PBEsol on HSE06 geometries gives a pair made of zirconium at the aluminum position and carbon at the aluminum position in alpha-Al2O3 (charge -1, spin 1/2, about C1 symmetry) (remark: this charge is never the stable one) a net spin magnetization summed over all Al sites of 0.03 electrons, a net spin magnetization summed over all C sites of 0.64 electrons, a net spin magnetization summed over all O sites of 0.23 electrons and a net spin magnetization summed over all Zr sites of 0.10 electrons.

HSE06 hybrid DFT gives a pair made of hafnium at the aluminum position and hafnium at the aluminum position in AlN (charge +1, spin 1/2, about Cs symmetry) a net spin magnetization summed over all Al sites of 0.15 electrons, a net spin magnetization summed over all Hf sites of 0.55 electrons and a net spin magnetization summed over all N sites of 0.30 electrons.